Calculated properties

hafnium oxide (HfO2) in P42/nmc, Ba_Hf / DFT (r2SCAN) (remark: this charge state isn't settled; may be far off, from a poor partition) / Bader charge of the Ba atom (defect charge 0) 1.55 e / Bader charge of the Ba atom (defect charge -2) 1.50 e / Bader charge of the Ba atom (defect charge -4) 1.40 e